With PET-OMAD-S+D3(BJ) (machine-learned potential), we obtain for CsPbBr2I in No. 38 (remark: without LO-TO splitting) a maximum zone-center phonon frequency (no LO-TO splitting) of 166 cm^-1.